Calculated properties

At the r²SCAN+rVV10 level, a neutral Ag vacancy in AgIn₃As₂S₂ [No. 115] (Ag-rich growth conditions) shows an energy of formation of 0.9 eV.
At the r2SCAN meta-GGA level, Ag3Sc(PO4)2 [C2/m] shows an optical dielectric constant calculated with r2SCAN of 3.75.
At the r2SCAN meta-GGA level, BaGe [No. 63] shows a shear modulus μ of 20 GPa and a Young's modulus of 50 GPa.
According to r²SCAN+rVV10, CsMgTl₁₁ [No. 12] has an elongation of the equilibrium morphology of 1.03, a flatness of the Wulff polyhedron of 1.068, a percentage of total facet area from the dominant form in the equilibrium morphology of 14 %, an area-weighted mean surface energy from the Wulff construction of 0.47 J/m², an energy of formation for a particle 5 nanometres in size of 0.074 eV atom⁻¹ and a Wulff crystal sphericity of 0.96.
According to r2SCAN meta-GGA, BiMg₂O₄ [No. 227] has an elongation of the equilibrium morphology of 1, a flatness of the Wulff polyhedron of 1, an area-weighted mean surface energy from the Wulff construction of 0.906 J/m², an energy of formation for a particle 5 nanometres in size of -2.027 eV atom⁻¹ and a Wulff crystal sphericity of 0.96.
At the HSE06 hybrid DFT level, Sr6HfO8 [Fm-3m] shows a theoretical minimum direct band gap of 5.14 eV, a density ρ of 5.33 g/cc and an energy above the lowest-energy combination of other phases of 11 meV/atom.
According to r2SCAN meta-GGA, the (10-14) face of HfTiC₂ [No. 166] (remark: on (10−14), C next to Hf, H to C and Hf) has a r²SCAN barrier height ΔE‡ for dissociating adsorbed CH₄ of 1.21 eV, a dissociative adsorption barrier of gas-phase CH₄ (r2SCAN) of 1.08 eV and a r2SCAN TS energy for CH₄ dissociation relative to the gas-phase molecule and clean surface of 1.08 eV.
At the r2SCAN meta-GGA level, Mg₃AuGa₃ [No. 12] shows a theoretical E_g of 0.0 eV.
At the r2SCAN meta-GGA level, the (110) face of Cu₂HgSiTe₂S₂ [No. 5] (remark: may be polar) shows a surface formation energy of 0.4 J/m².
According to the study of a defect (r²SCAN, along one configuration coordinate), a substitutional Cu impurity at the Mg site in Mg₃V₂O₈ [No. 64] has a defect emission linewidth (FWHM) at T = 300 K of 0.51 eV and a HR factor of the defect of 7.0.
According to RPA, on RPBE's structures, the (001) face of B19 WIr [No. 51] (sites: 1) has a RPA adsorption energy of F of -0.27 eV.
At the r2SCAN meta-GGA level, the (311) face of BaSrInSbO₆ [No. 216] (remark: may be polar) shows a surface formation energy of 1.4 J/m².
According to r2SCAN meta-GGA, Ca2MnAlO5 [Ima2] has an E_f of -3.0 eV atom⁻¹.
According to r2SCAN meta-GGA, the (110) face of thortveitite-type Mg₂P₂O₇ has a surface formation energy of 0.6 J/m².
At the r2SCAN meta-GGA level, the (100) face of SrCu₁₁ [No. 141] shows a r2SCAN-calculated energy of nondissociative adsorption of CH₄ of -0.10 eV.
At the r²SCAN+rVV10 level, the (10-14) face of Sb₂SiTe₄ [No. 160] (remark: may be polar) shows a surface formation energy of 0.4 J/m².
At the the study of a defect (r²SCAN, against HSE06's band edges) level, a substitutional Fe impurity at the Si site in Ag₆SiO₄(SO₄) [No. 141] shows a defect formation energy at mid-gap under the most favorable growth conditions of 1.03 eV and a defect formation energy at mid-gap on the lowest-energy site under the most favorable growth conditions of 1.03 eV.
At the DFT-LDA level, Ti3NbIn2N2 [P3m1] shows a shear modulus μ of 97 GPa and a Young's modulus of 244 GPa.
At the r²SCAN+rVV10 level, BaSr₂Y₂Cu₂PtO₁₀ [No. 8] (remark: or more) shows an electron effective mass in the heaviest direction of 50 m₀.
At the r²SCAN+rVV10 level, Ga₃Re(NO₂)₄(NO₃)₁₆ [No. 1] (remark: the magnetic order is undecided) shows a net magnetization of 0.0 μB per atom.
At the r2SCAN meta-GGA level, Sc5GeS5 [C2/m] shows a density ρ of 3.48 g/cc, an energy above the lowest-energy combination of other phases of 6 meV/atom, a cohesive energy of 5.50 eV atom⁻¹ and a density of states at the Fermi energy of 0.21 per eV per atom.
At the r2SCAN meta-GGA level, the (11-20) face of Cu₃InO₆ [No. 148] shows a surface formation energy of 0.5 J/m².
At the RPBE level, the (131) surface of LaCoGe2 [Cmcm] shows an adsorption energy of atomic hydrogen at the GGA-RPBE level of -0.23 eV, a DFT-RPBE OH adsorption energy of -0.91 eV and a RPBE adsorption energy of H relative to that of OH of 0.67 eV.
At the derived from HSE06, and from the study of doping limits (r²SCAN+rVV10, against HSE06's band edges) level, In₃AlSb₄ [No. 215] shows an energy span from the hole-doping limit to the electron-doping limit of 1.76 eV.
According to r²SCAN+rVV10, Mg₂GaPN₄ [No. 31] has an incompressibility of 173 GPa.
According to RPA, on RPBE's structures, the (11-1) face of TiNb₂C₂ [No. 15] has a CO adsorption energy (RPA) of -1.89 eV.
At the r2SCAN meta-GGA level, CaCuGe [No. 187] shows a net magnetization of 0.0 μB per atom.
At the r²SCANh level, Cu16Zn7SnSi8S32 [Cm] shows a V/N of 18 Å^3/atom.
At the r2SCAN meta-GGA level, the (100) face of Ba₂Sb₂O₅ [No. 11] shows a surface formation energy of 0.1 J/m².
According to r2SCAN meta-GGA, white tin (Sn) has an E_f of 0.1 eV atom⁻¹. As measured, Sn (grey tin, Fd-3m) has a formation enthalpy of -2.09 kJ/mol (298 K, relative to white tin).
At the r2SCAN meta-GGA level, AgCuCdSiTe₄ [No. 82] shows an incompressibility of 49 GPa.
At the r2SCAN meta-GGA level, BaRhGe₃ [No. 107] shows a density ρ of 7.17 g/cc, an energy above the lowest-energy combination of other phases of 11 meV/atom, a cohesive energy of 4.41 eV atom⁻¹ and a density of states at the Fermi energy of 0.35 per eV per atom.